{"compound": "Ru(0001) with adsorbed CHCCHCCHCO", "method": "rev-vdW-DF2", "remark": "this method missed its lab check", "formation energy taking CH4(g), H2O(g) and H2(g) as reference states [eV]": 5.38}